We ran GW (G0W0@r2SCAN) on Ca4N2ClI (space group P-6m2) (-3% uniaxial strain along [11-20], other dimensions held) and found that its theoretical smallest direct gap is 3.883 eV.